{"compound": "gaseous Ti(OMe)⁻", "system": "triplet, anion of: methoxotitanium", "method": "ωB97X-D3(BJ)", "interatomic distance d(Ti-O) [Å]": 1.902}
{"compound": "fourth intermediate in the aqueous cleavage of the Ti-O bond of Ti(OH)3-OTi(OH)3 (a cluster model of TiO2) by HO2⁻ (keeping its O-O bond)", "system": "3 further explicit waters, etchant at 1 mol/L, a path on which the metal first binds the new group; at this point: with the bond whole and a new group other than water on the metal", "method": "B3LYP-D4/C-PCM", "Ti–O_LG distance (LG: leaving group) [Å]": 2.134}
{"compound": "the third transition state in the aqueous cleavage of the Ti-O bond of Ti(OH)3-OSi(OH)3 (a cluster model of a silicate of Ti) by HCl", "system": "3 further explicit waters, etchant at 1 mol/L, its parts already together, a path on which the metal first binds the new group; at this point: Ti-O breaks", "method": "B3LYP-D4/C-PCM", "Ti–O_LG distance (LG: leaving group) [Å]": 2.844, "imaginary frequency magnitude [cm⁻¹]": 78}
{"compound": "gaseous Ti(OEt)2", "system": "name: diethoxotitanium", "method": "ωB97X-D3(BJ)", "Ti–O distance (center to ligand) [Å]": 1.821, "∠O–Ti–O [°]": 166}
{"compound": "gaseous TiOF⁺", "system": "singlet, cation of: fluorooxotitanium", "method": "ωB97X-D3(BJ)", "interatomic distance d(Ti-O) [Å]": 1.543, "interatomic distance d(Ti-F) [Å]": 1.722, "θ(F–Ti–O) [°]": 109}
{"compound": "TS3 structure on the aqueous-phase pathway for Ti–O scission of Ti(OH)3-OTi(OH)3 (a molecular model of TiO2) by the HF2⁻ anion", "system": "3 further explicit waters, etchant at 1 mol/L, a path on which the metal first binds the new group; at this point: H transfer", "method": "B3LYP-D4/C-PCM", "Ti–O_LG distance (LG: leaving group) [Å]": 1.947, "imaginary frequency magnitude [cm⁻¹]": 507}
{"compound": "first transition state in the aqueous cleavage of the Ti-O bond of Ti(OH)3-OSi(OH)3 (a cluster model of a silicate of Ti) by HF2⁻", "system": "3 further explicit waters, etchant at 1 mol/L, a path on which the metal first binds the new group; at this point: Ti-F forms", "method": "B3LYP-D4/C-PCM", "Ti–O_LG distance (LG: leaving group) [Å]": 1.826, "imaginary frequency magnitude [cm⁻¹]": 99, "Ti-F distance (forming bond) [Å]": 2.750, "angle θ between the incipient bond and the bond to the leaving group (LG) [°]": 77}
{"compound": "the first transition state in the aqueous cleavage of the Ti-O bond of Ti(OH)2F-OTi(OH)3 (a cluster model of TiO2) by F⁻", "system": "3 further explicit waters, etchant at 1 mol/L, a path on which the metal first binds the new group; at this point: Ti-F forms", "method": "B3LYP-D4/C-PCM", "Ti–O_LG distance (LG: leaving group) [Å]": 1.813, "imaginary frequency magnitude [cm⁻¹]": 146, "Ti-F distance (forming bond) [Å]": 2.723, "angle θ between the incipient bond and the bond to the leaving group (LG) [°]": 82}